Computed values

Calculations on GeSiC₂ in P4̄m2 with GGA-PBEsol yield a ΔEf of 0.07 eV/atom. With LDA, we obtain for K₂CaF₄ in I4/mmm (remark: doubtful: it includes the strain energy of another functional's geometry) a ΔEf of -3.39 eV/atom.